Calculated properties

Compound & Space group & Functional & Highest polar longitudinal frequency [cm-1] \\
\hline
CaAgSb & P63mc & r²SCAN and r²SCAN+rVV10 & 199 \\
MgZn2CrN4 & Pmn21 & DFT-r2SCAN & 869 \\
HfNb3O6 & R-3 & DFT-r2SCAN & 777 \\
Sm4O4Se3 & Amm2 & DFT-r2SCAN & 533 \\
Mn3Ga2O8 & C2/m & r²SCAN+U and HSE06 & 819 \\
NiNb2O6 & Pbcn & PBEsol+U & 868 \\
YBO2Se & Cmc21 & DFT-r2SCAN & 1587 \\
SrCaZnSb2 & Cmc21 & r²SCAN and r²SCAN+rVV10 & 243 \\